Calculated properties

formula  space group  system  functional  remark  result
SrZn2GaSi  I4mm  +2.4% uniaxial strain along [100], other dimensions held  MS0  -  density of states within about 0.2 eV of the Fermi level 0.248 states/eV per atom; energy relative to the unstrained cell 2.768 meV/atom; uniaxial stress, positive in tension 2.447 GPa
Ca$_{3}$AlO  Pm$\bar{3}$m  uniaxially strained by +0.5% along [110]  r2SCAN  -  lowest optical phonon at the zone centre (negative if imaginary) 148.7 cm⁻¹
YAu$_{2}$As$_{2}$  P$\bar{3}$m1  -  AM05  -  energy of formation -0.56 eV per atom
HfZr3Cu2  P4mm  -  PET-OMAD-S (machine-learned potential)  without LO-TO splitting  top optical phonon 196 cm⁻¹